Calculated properties

- tetragonal Mg2PtPd [I4/mmm, no. 139]: PET-MAD-S 1.6 (machine-learned potential) (remark: doubtful: it relaxed to a cell whose proportions differ from the given one's by over 8%) bulk elastic modulus 101 GPa
- orthorhombic AlGa3Sb2Bi2 [Fmm2, no. 42]: MACE-MPA-0 (machine-learned potential) bulk elastic modulus 48 GPa